First-principles data

compound & symmetry & case & theory & remark & relaxed ΔW_sep per Se atom (bulk-to-surface E_seg, negative if embrittling) [eV] & relative shift of the relaxed separation work from the pure-crystal value [%] \\
\hline
molybdenum & Im-3m & cleavage fracture on a (100) plane decorated with Se_Mo substitutional defects, Se coverage 2.52 atoms nm⁻² or 1 per 4 primitive 1×1 cells, no net cell charge, cleavage through a 1.58 Å interlayer gap & RPBE on rescaled r2SCAN geometries & the same calculation in r2SCAN missed its lab check; may be of another magnetic state & -2.92 & -19.5 \\